| Compound | Space group | System | Functional | Calculated band-gap energy [eV] | experiment |
|---|---|---|---|---|---|
| orthorhombic-I zirconium(IV) oxide(010) | Pbca | thickness t = 15.1 Å | HISS | 5.88 | ZrO2 (phase not stated): band gap = 5.8 eV (gate oxide) |
| orthorhombic CoNbAs | Pnma | - | DFT-HSE06 | 0.00 | - |
| orthorhombic PdYMg$_{2}$ | Cmcm | - | DFT-HSE06 | 0.00 | - |
| Na2AgCl3 | I4/mmm | (001) surface, 8.3 Å film | DFT-HSE06 | 3.66 | - |
| tetragonal Al$_{4}$AuSc$_{5}$(110) | P4/mmm | thickness t = 9.5 Å | HSEsol | 0.00 | - |
| orthorhombic AgPtMn$_{2}$ | F222 | - | HISS | 0.00 | - |
| Sc2C | P-3m1 | (11-20) surface, 9.9 Å film | DFT-PBEsol | 0.00 | - |
| Pt8PdCu2 | C2/m | (001) surface, 11.8 Å film | DFT-HSE06 | 0.00 | - |
| tetragonal Ga$_{2}$Rh$_{2}$Sr(100) | P4/nmm | thickness t = 8.7 Å | HLE17 | 0.00 | - |
| rhombohedral Hf$_{2}$Te$_{3}$(10-10) | R-3 | thickness t = 7.9 Å | DFT-r2SCAN | 0.00 | - |
| monoclinic Sn$_{2}$SrTe$_{3}$(010) | C2/m | thickness t = 20.5 Å | DFT-HSE06 | 0.44 | - |
| monoclinic HfTl$_{2}$Br$_{2}$I$_{4}$ | C2/m | - | DFT-PBEsol | 1.98 | - |